Simulation summary

compound  space group  theory  remark  calculated band gap [eV]
sodium silver titanium sulfide (NaAg3Ti2S6)  P31m, trigonal  r²SCAN+rVV10  -  0.94
Bi2GaAsTe6  R-3, rhombohedral  HSE06 hybrid DFT  -  0.79
Tc7N  R-3  r2SCAN meta-GGA  -  0.00
sodium lithium erbium oxide (Na3Li8Er3O10)  C2/c, monoclinic  r2SCAN meta-GGA  4f levels left out  5.49
copper magnesium indium sulfide (Cu2MgIn2S5)  Cm, monoclinic  HSE06 hybrid DFT  -  1.26
GaSiCN  P3m1, trigonal  G0W0 with spin-orbit coupling  -  4.39
ordered In0.875Ga0.125Se  R3m, rhombohedral  r2SCAN meta-GGA  -  0.96
strontium nickel hydride (SrNiH3)  Cmcm, orthorhombic  r2SCAN meta-GGA  -  0.33